transition-state theory on ωB97M-V//r²SCAN+rVV10 predicts that (cyclopentadienyl)tris(dimethylamido)hafnium adsorbed on a full inhibitor layer of 1-hexyne (bound by BuCCH + OH* → C6H9* + H2O; 5.0 per nm²) on a-HfO₂ (6.7 OH/nm²) (1.19 nm² cell) (remark: not checked against measurements; one patch of a glass that a learned potential made; with estimated vibrations) has a Arrhenius activation energy of molecular desorption (250 °C) of 0.85 eV, a log10 of the rate constant of molecular desorption in s⁻¹ (150 °C) of 9.0, a log10 of the rate constant of molecular desorption in s⁻¹ (250 °C) of 11.0 and a log10 of the rate constant of molecular desorption in s⁻¹ (350 °C) of 12.3.